Computed values

TASK gives an atomically thin sheet of W2SeTe3 (#11) (1 layer) a calculated direct band gap of 1.338 eV.
r2SCAN gives tin at the aluminum position (SnAl) (next to 3 Al, 1 Hf and 12 Mn) in HfMn8Al3 (#156) (1 in 9) (remark: doubtful: the cells may be in different spin or electronic states, so their differences needn't come from the stated change) an energy of substitution of 1.14 eV.
HSE06 gives a neutral iron-on-tin antisite (FeSn) in Y3FeAl3Sn2 (#189) (27-atom cell) a density of states within about 0.4 eV of the Fermi energy of 0.356 states/eV per atom, a spin polarization near the Fermi level of 1.68 %, a net spin magnetisation per cell of 7.458 μB and a maximum site-projected spin moment of 2.869 μB.
r2SCAN gives a (0001) film of Ta5Mo2 (about 13 Å thick ({111} on the underlying cubic axes)) a calculated bandgap energy of 0.00 eV.
PET-OMAD-S (machine-learned potential) gives TiHfZr7 (P-6m2) a Hill-averaged shear modulus G_H of 38.05 GPa, a VRH-averaged elastic modulus E of 101.0 GPa, a frequency of the highest optical mode at Γ in the computed cell of 180.8 1/cm, an excess enthalpy over a mechanical mixture of P6/mmm TiZr8 and P6/mmm TiHf8 of -10.23 meV/atom, a Voigt-Reuss-Hill Poisson ratio ν_VRH of 0.326 and a longitudinal sound speed in the polycrystalline material of 4.454 km s⁻¹.
PET-OMAD-S (machine-learned potential) predicts that a (010) slab of Sc3AsTe2 (#15) (18.0 Å film) has a specific surface energy of 1.21 J m⁻².
PBEsol+DMFT gives tungsten at the tantalum position (WTa) in Ba2TiTaO6 (#225) (1 in 4) a highest long-lived on-site d-electron moment in the paramagnetic (PM) phase of 0.551 μB and a largest instantaneous d-shell moment m_inst of 1.366 μB.
BEEF-vdW predicts that ScRu3Sn2 (#164) has a calculated bandgap energy of 0.00 eV.
HSE06 predicts that a (11-20) slab of BaPdZnAl (#160) (6.5 Å film) has a calculated bandgap energy of 0.00 eV.
revTPSS gives a neutral silver-site vacancy (VAg) in Mg4RhPd2Ag (#166) (32-atom cell) a density of states within about 0.4 eV of the Fermi energy of 0.405 states/eV per atom.
HSE06 gives a (10-10) slab of Hf2CrB6 (#191) (9.2 Å film) a calculated bandgap energy of 0.00 eV.
sX-LDA gives the (11-20) surface of SrPdTe (P-6m2) (9.2 Å film) a calculated direct band gap of 1.065 eV.
PET-MAD-S 1.6 (machine-learned potential) predicts that CsSnFBr2 (P21/m) (remark: without LO-TO splitting) has a highest phonon wavenumber at q = 0 (without LO–TO splitting) of 436 1/cm.
BEEF-vdW predicts that a (11-20) slab of KLiS (#194) (4.2 Å film) has an ionization potential (IP) of 3.92 eV.
r2SCAN+rVV10 gives selenium at the tellurium position (SeTe) in PdTe (#166) (1 in 14) a cell length a of 3.990 Å, a c-axis length of 19.50 Å, an average nearest-neighbor distance at the 3-coordinate dopant site of 2.479 Å and a ΔV/V (per-atom volumes) of -1.085 %.
MACE-MPA-0 (machine-learned potential) predicts that TiTe4 (#124) (remark: without LO-TO splitting) has a highest phonon wavenumber at q = 0 (without LO–TO splitting) of 213 1/cm.
r2SCAN gives a (110) slab of Ra2LaOsO6 (#225) (6.1 Å film) (remark: not the ground state) a magnetic moment per atom of 0.30 μB per atom.
PBEsol predicts that a neutral phosphorus self-interstitial (P(i)) in La6AsP2Te3 (#2) (36-atom cell) has a density of states within about 0.4 eV of the Fermi energy of 0.411 states/eV per atom.
AM05 predicts that a (11-20) slab of Hf2NbMoC4 (#160) (8.0 Å film) has a density of states within about 0.2 eV of the Fermi energy of 0.360 states/eV per atom.
r2SCAN+D4 gives a (100) slab of γ-TeO2 (10.7 Å film) a specific surface energy of 0.74 J m⁻².
r2SCAN+D3(BJ)-ATM gives titanium at the tantalum position (TiTa) in KLa2TaO6 (#146) (1 in 4) a net spin magnetisation per cell of 1 μB and a maximum site-projected spin moment of 0.288 μB.
TM gives tantalum at the lanthanum position (TaLa) in rhombohedral LaAlO3 (1 in 8) a net spin magnetisation per cell of 2 μB and a maximum site-projected spin moment of 1.262 μB.
PET-OMat-S (machine-learned potential) predicts that Mg3Se2Te (#9) has a bulk elastic modulus of 40 GPa.
PBEsol+D3(BJ)+SOC predicts that a (10-10) slab of Ba2Ag (#164) (16.4 Å film) has a vacuum work function of 2.32 eV.
r2SCAN predicts that a neutral Co-on-Ni antisite (site 3 of 3) in Fe3Co4Ni5 (P-4m2) (48-atom cell) has a density of states within about 0.4 eV of the Fermi energy of 0.664 states/eV per atom, a spin polarization near the Fermi level of -61.59 %, a net spin magnetisation per cell of 76.27 μB and a maximum site-projected spin moment of 2.965 μB.
PBEsol gives a (010) slab of Sr2HfPbO6 (#14) (11.8 Å film) an ionization potential (IP) of 6.13 eV.
r2SCAN gives a neutral Ag vacancy (site 1 of 5) in PtAg15 (P-6m2) (32-atom cell) a mean outward NN displacement Δr around the defect of -0.017 Å and a largest atomic shift in the host crystal of 0.037 Å.
HSE06 predicts that aluminum at the germanium position (AlGe) in Pd6Ge2As (#157) (1 in 12) has an energy of substitution of -1.24 eV.
r2SCAN predicts that a (010) slab of CaPtAl (#57) (7.5 Å film) has a specific surface energy of 1.38 J m⁻².
r2SCAN gives YZr2N3 (#164) a density of states within about 0.2 eV of the Fermi energy of 0.260 states/eV per atom.
r2SCAN+D3(BJ) predicts that an atomically thin sheet of ZrW2O8 (#164) (1 layer) has a ΔH_f of -2.55 eV atom⁻¹.
vdW-DF3-opt2 gives a (100) film of Ca3Mg2Zn2 (about 11 Å thick (on the ordered crystal's own axes), with In for the outermost Mg) a density of states within about 0.2 eV of the Fermi energy of 0.878 states/eV per atom.